Calculated properties

## orthorhombic GdSBr (space group Pmmn)
r2SCAN with spin-orbit coupling, self-consistent results
self-consistent anisotropy constant K in r2SCAN: 0.17 MJ/m³
self-consistent anisotropy energy per magnetic atom in r2SCAN: 0.093 meV